According to r²SCAN, an O atom (bonded to 1 In, 1 Ga and 1 Zn; 3.73 Å from the defect) at an O vacancy (charge +2; the missing O was bonded to 2 Ga and 1 Zn; nearest metals Ga at 2.2 Å, Zn at 2.3 Å, Ga at 2.6 Å, Zn at 3.0 Å and Ga at 3.3 Å) in underdense amorphous InGaZnO4 of density 5.24 g/cm³ (remark: such values missed their lab check; a learned potential made the glass; the structure isn't a minimum in HSE06; includes a lasting rearrangement of the glass) has an oxygen-17 quadrupolar coupling C_Q of 5.43 MHz and an electric field gradient asymmetry parameter of 0.47.